DFT results

formula  space group  case  theory  lowest optical phonon at the zone centre (negative if imaginary) [cm⁻¹]
Cs2ClBr  P4/mmm  -  DFT-LDA  45.74
Al6CuNi3Co2  Cm  -  EAM (force field)  63.46
3R-MoS2  -  under biaxial strain of +2.25% in the (0001) plane, other dimensions fixed  DFT-LDA  286.7
GaAlP2  P3m1  -  GGA-PBEsol  86.40